Simulation summary

When an N vacancy near the interface of Si3N4 on the polar faces of GaN (5.1 Å into the amorphous Si3N4 from interface 1, the Ga face, (0001), of GaN against Si3N4) is calculated with HSE06 (remark: one site in one model; the glass itself may hold the carrier; includes a wider rearrangement of the stack; its rebonding leaves an atom further out short of a bond; this method missed its lab check), the transition level above valence band of GaN (+3/+1) is 0.99 eV.